{"compound": "MgNiSn3", "space_group": "Cmmm, no. 65", "method": "r2SCAN meta-GGA", "formation energy [eV per atom]": 0.01}
{"compound": "ScSnTaO6", "space_group": "P4_2nm, no. 102", "method": "r2SCAN meta-GGA", "formation energy [eV per atom]": -2.91}
{"compound": "LiYF4", "space_group": "I41/a", "method": "r2SCAN meta-GGA", "formation energy [eV per atom]": -4.06}
{"compound": "FeCoIr4", "space_group": "Cmc2_1, no. 36", "method": "r2SCAN meta-GGA", "formation energy [eV per atom]": -0.01}
{"compound": "Sr2Sb2S5", "space_group": "Ima2, no. 46", "method": "r2SCAN+rVV10", "formation energy [eV per atom]": -1.20}
{"compound": "Ca6Ag3Zn", "space_group": "P2_1/m, no. 11", "method": "r2SCAN meta-GGA", "formation energy [eV per atom]": -0.18}
{"compound": "AgCu2IrCl8", "space_group": "P-1, no. 2", "method": "r2SCAN+U", "formation energy [eV per atom]": -0.67}
{"compound": "Bi2AsS", "space_group": "R-3m, no. 166", "method": "r2SCAN+rVV10", "formation energy [eV per atom]": -0.08}
{"compound": "MoOF", "space_group": "C2/m, no. 12", "method": "r2SCAN+U+rVV10", "formation energy [eV per atom]": -2.13}
{"compound": "RbInIBr", "space_group": "P4/mmm, no. 123", "method": "r2SCAN+rVV10", "formation energy [eV per atom]": -1.17}
{"compound": "RbCa2ReN4", "space_group": "Pmn2_1, no. 31", "method": "r2SCAN meta-GGA", "formation energy [eV per atom]": -0.89}
{"compound": "Zn2In2Sn", "space_group": "P4/mbm, no. 127", "method": "r2SCAN meta-GGA", "formation energy [eV per atom]": 0.12}